Computed values

## tetragonal InCuGeSe4 [I-4, tetragonal]
r2SCAN+rVV10 results
volume: 24.4 Å³ per atom

## trigonal V2Be2BaO8 [P-3, trigonal]
r2SCAN+rVV10 results
magnetic moment: 0.00 μB per atom